Mo<sub>4</sub>As<sub>3</sub>P (space group Pm), neutral interstitial arsenic (As<sub>i</sub>), 32-atom cell, chemical potentials of the pure elements
functional: OFR2
remark: doubtful: it includes the strain energy of another functional's geometry
E<sub>form</sub>: 3.82 eV

Fe2GaSi (space group P4/mmm), As substituting for Si, 1 in 8
functional: BEEF-vdW
remark: doubtful
near-Fermi-level density of states (DOS, window half-width ≈ 0.4 eV): 0.792 states/eV per atom
total spin magnetic moment of the cell: 0.003 Bohr magnetons
largest atomic spin magnetic moment: 0.000 Bohr magnetons

Al<sub>3</sub>Cu<sub>3</sub>Ir<sub>2</sub> (space group P3m1)
functional: PBEsol
C<sub>33</sub>: 295.4 GPa
C<sub>44</sub>: 17.27 GPa
Poisson's ratio ν<sub>H</sub> in the Hill approximation: 0.381
longitudinal sound velocity v<sub>l</sub> (polycrystalline): 4.785 km/s
polycrystalline shear wave velocity: 2.099 km/s
θ<sub>D</sub>^el: 291.7 K

(11-20) HfSrP<sub>2</sub> surface (space group R3m), 9.6 Å thick layer
functional: r²SCAN
electron affinity (EA): 3.35 eV

In<sub>3</sub>YZn<sub>2</sub>Ge<sub>2</sub>N<sub>8</sub> (space group C2)
functional: r²SCAN
E<sub>onset</sub> (α = 10 μm⁻¹): 2.804 eV
R at 589 nm: 20.13 %
n at 589 nm: 2.583
absorption index k at 589 nm: 0.311
n at 193 nm: 2.300
absorption index k at 193 nm: 1.421

W<sub>3</sub>TaS<sub>7</sub>Se (space group Pm), substitutional phosphorus impurity at the sulfur site (P<sub>S</sub>) (site 5 of 7), sublattice concentration 1/28
functional: PET-OMat-S (machine-learned potential)
remark: doubtful: it includes the strain energy of another functional's geometry
substitution energy: 1.80 eV

(10-11) Al<sub>6</sub>PtLa<sub>2</sub>Si<sub>4</sub> surface (space group R-3m), 7.2 Å thick layer
functional: HSE06
near-Fermi-level density of states (DOS, window half-width ≈ 0.2 eV): 0.235 states/eV per atom

K2CuIrH6 (space group P-3m1), (11-20) surface, 11.3 Å film
functional: HSE06
separation of the film's two opposite outermost atomic planes: 10.71 Å
shortest nearest-neighbor distance: 1.667 Å

(1 0 1) Be<sub>2</sub>SrN<sub>2</sub> surface (space group I4/mcm), 8.9 Å thick layer
functional: PBEsol
E<sub>vac</sub> − E<sub>VBM</sub>: 3.81 eV

La2Cu2GeSn (space group P-6m2), (11-20) surface, 4.4 Å film
functional: HSE06
remark: doubtful: it includes the strain energy of another functional's geometry
specific surface energy: 1.08 J/m²

(0 1 0) Sc<sub>6</sub>GeS<sub>5</sub> surface (space group C2/m), 11.0 Å thick layer
functional: r2SCAN+SOC
specific surface energy: 1.11 J/m²

Ni<sub>3</sub>CoHf<sub>2</sub>Si<sub>4</sub> (space group P-4m2), neutral hafnium vacancy (V<sub>Hf</sub>), 40-atom cell, chemical potentials of the pure elements
functional: PET-OMat-S (machine-learned potential)
E<sub>form</sub>: 3.72 eV

Al<sub>5</sub>Rh<sub>2</sub> (space group P6<sub>3</sub>/mmc), substitutional magnesium impurity at the aluminum site (Mg<sub>Al</sub>) (next to 8 Al and 4 Rh), sublattice concentration 1/20
functional: PBEsol
substitution energy: 0.54 eV

CuNi<sub>5</sub> (space group P4/mmm)
functional: SevenNet-0 (machine-learned potential)
atomic volume: 11.0 Å³ per atom

Ni<sub>5</sub>CoRu<sub>6</sub>W<sub>2</sub>Ti<sub>2</sub> (space group I-42m)
functional: PET-OMat-S (machine-learned potential)
polycrystalline shear wave velocity: 3.072 km/s
θ<sub>D</sub>^el: 433.9 K

MgCo (space group Fd-3m), neutral N interstitial, 24-atom cell
functional: r2SCAN+rVV10
remark: doubtful
total spin magnetic moment of the cell: 20.21 Bohr magnetons

epsilon-diindium trisulfide, substitutional palladium impurity at the indium site (Pd<sub>In</sub>), 25% Pd doping
functional: r²SCAN
lattice parameter a: 6.492 Å
unit-cell parameter c: 17.39 Å
average of the 6 shortest interatomic distances from the doping site: 2.453 Å
volume change per atom: -5.202 %

(1 1 0) Al<sub>2</sub>CuCoRu<sub>2</sub> surface (space group P4/mmm), 8.2 Å thick layer
functional: r²SCAN
near-Fermi-level density of states (DOS, window half-width ≈ 0.2 eV): 0.914 states/eV per atom

Ga<sub>2</sub>Fe<sub>5</sub>Mn<sub>5</sub> (space group C2/m)
functional: PBEsol
remark: doubtful
bulk modulus B<sub>0</sub>: 197 GPa

Zr2Co2Al (space group Immm), (100) surface, 8.0 Å film
functional: LDA
remark: doubtful: it includes the strain energy of another functional's geometry
specific surface energy: 2.20 J/m²

(0 1 0) HgAgSI surface (space group P2<sub>1</sub>2<sub>1</sub>2<sub>1</sub>), 3.8 Å thick layer
functional: HSE06
electron affinity (EA): 3.23 eV

(0 1 0) GaRhYCa surface (space group Amm2), 8.1 Å thick layer
functional: HSE06
calculated band gap E<sub>g</sub>: 0.00 eV

(1 1 0) Ni<sub>2</sub>LaGeSb surface (space group P4/nmm), 4.3 Å thick layer
functional: HSE06
remark: doubtful
work function Φ: 4.14 eV

(1 0 0) AlPd<sub>7</sub>Ge<sub>2</sub> surface (space group I4/mmm), 6.0 Å thick layer
functional: r²SCAN
specific surface energy: 1.38 J/m²

Sb<sub>2</sub>STe<sub>2</sub> (space group P2/m), atomically thin sheet, N = 2 layers
functional: rev-vdW-DF2
electron affinity (EA): 4.86 eV

AlNi<sub>4</sub>PdP (space group P4/mmm), substitutional platinum impurity at the palladium site (Pt<sub>Pd</sub>), sublattice concentration 1/4
functional: HSEsol
near-Fermi-level density of states (DOS, window half-width ≈ 0.4 eV): 0.135 states/eV per atom

Pd<sub>4</sub>GeSi<sub>3</sub> (space group Pm), substitutional tin impurity at the silicon site (Sn<sub>Si</sub>) (site 3 of 3), sublattice concentration 1/12
functional: r²SCAN
near-Fermi-level density of states (DOS, window half-width ≈ 0.4 eV): 0.264 states/eV per atom

InZn<sub>3</sub>Ca<sub>4</sub> (space group I4/mmm), neutral calcium vacancy (V<sub>Ca</sub>), 32-atom cell, chemical potentials of the pure elements
functional: LDA
remark: doubtful: it includes the strain energy of another functional's geometry
E<sub>form</sub>: 2.14 eV

(0 0 1) CdRbGeAs<sub>2</sub> surface (space group P-1), 12.2 Å thick layer
functional: HSE06
⟨d<sub>NN</sub>⟩: 2.681 Å
separation of the film's two opposite outermost atomic planes: 12.19 Å
shortest nearest-neighbor distance: 2.312 Å

(1 0 0) In<sub>8</sub>Ag surface (space group I4/mmm), 14.7 Å thick layer
functional: r2SCAN+rVV10
remark: doubtful: it includes the strain energy of another functional's geometry
specific surface energy: 0.58 J/m²

Pt<sub>4</sub>NiPd<sub>4</sub> (space group I4/mmm)
functional: HSE06
magnetic moment: 0.54 μB per atom

Pt<sub>2</sub>HfScLa (space group I-4m2)
functional: HSE06
C<sub>33</sub>: 154.5 GPa
C<sub>44</sub>: 14.20 GPa
Poisson's ratio ν<sub>H</sub> in the Hill approximation: 0.387